DFT results

1. Ti3TaC4 [Cmmm]: r²SCAN r.m.s. amplitude of vibration of titanium parallel to the a axis at 298 K 0.052 Å, u_rms(Ti) along b at 298 K 0.051 Å, Ti c-axis RMS displacement at 298 K 0.052 Å, r.m.s. amplitude of vibration of tantalum parallel to the a axis at 298 K 0.047 Å, u_rms(Ta) along b at 298 K 0.048 Å, Ta c-axis RMS displacement at 298 K 0.046 Å
2. B4 Bi1 Mn3 O12 [No. 5]: r2SCAN+U r.m.s. amplitude of vibration of bismuth parallel to the a axis at 298 K 0.074 Å, u_rms(Bi) along b at 298 K 0.079 Å, Bi c-axis RMS displacement at 298 K 0.077 Å, r.m.s. amplitude of vibration of manganese parallel to the a axis at 298 K 0.062 Å, u_rms(Mn) along b at 298 K 0.058 Å, Mn c-axis RMS displacement at 298 K 0.077 Å
3. CsH2AsO4 [Fdd2]: r²SCAN r.m.s. amplitude of vibration of cesium parallel to the a axis at 298 K 0.177 Å, u_rms(Cs) along b at 298 K 0.173 Å, Cs c-axis RMS displacement at 298 K 0.142 Å, r.m.s. amplitude of vibration of hydrogen parallel to the a axis at 298 K 0.187 Å, u_rms(H) along b at 298 K 0.185 Å, H c-axis RMS displacement at 298 K 0.188 Å
4. ordered ZnTe0.8S0.2 [No. 44]: r2SCAN+rVV10 r.m.s. amplitude of vibration of sulfur parallel to the a axis at 298 K 0.100 Å, u_rms(S) along b at 298 K 0.099 Å, S c-axis RMS displacement at 298 K 0.102 Å
5. O12 S3 Ti1 Zn1 [No. 161]: r²SCAN O c-axis RMS displacement at 298 K 0.121 Å, √⟨u_⊥c²⟩ of O at 298 K 0.127 Å
6. Hg1 S1 Se1 Zn1 [No. 160]: r2SCAN+rVV10 S c-axis RMS displacement at 298 K 0.124 Å, √⟨u_⊥c²⟩ of S at 298 K 0.147 Å
7. Cu2 Se2 Si1 Te2 Zn1 [No. 42]: r²SCAN r.m.s. amplitude of vibration of selenium parallel to the a axis at 298 K 0.095 Å, u_rms(Se) along b at 298 K 0.100 Å, Se c-axis RMS displacement at 298 K 0.096 Å